First-principles data

We ran r2SCAN on La2Mn3ZnSi4 (P-4m2) and found that its D(E) averaged from about 0.2 eV below to about 0.2 eV above EF is 0.469 states/eV per atom, its spin polarization ratio near the Fermi energy is -41.14 % and its largest atomic spin magnetic moment is 3.497 Bohr magnetons.
When SnGe5Se12 (C2) is calculated with r2SCAN, the unit cell dimension a is 12.43 Å, the b lattice parameter is 7.414 Å, the unit-cell parameter c is 13.62 Å, the crystallographic density Dx is 4.244 g/cm3, the average nearest-neighbor distance is 2.378 Å and the conventional unit cell angle β is 116.9 degrees.